SevenNet-0 (machine-learned potential) predicts that a neutral Ga-on-Ti antisite in TiGa6 [P63/mmc] (28-atom cell, Ga-rich) has a defect formation energy of 0.70 eV.